DFT results

formula, space group, method, result
Ti4CoZn3, #123, PBEsol, density of states within about 0.2 eV of the Fermi level 0.745 states/eV per atom; shear modulus (Hill average) 32.93 GPa; Young's modulus (Hill average) 91.58 GPa; elastic constant C11 177.9 GPa; elastic constant C12 120.1 GPa; elastic constant C13 129.2 GPa
HfTiO4, #6, HSEsol, electron effective mass 1.87 electron masses